DFT results

## a-HfO2 with a surface OH coverage of 6.7 per nm², HfCl4 adsorbed on a full inhibitor layer of CF3COOH (bound by CF3COOH + OH* → C2O2F3* + H2O; 4.2 per nm²), 1.19 nm² cell
optB88-vdW//r²SCAN+rVV10 results
remark: not checked against measurements; one patch of a glass that a learned potential made
non-dissociative adsorption energy (negative if bound): -0.65 eV